Computed values

Crystal & Symmetry & Theory & Magnetic moment [μB per atom] \\
\hline
tetragonal V3Mn6C & #139 & r2SCAN & 0.0 \\
monoclinic ZrNbWN5 & #14 & r2SCAN & 0.0 \\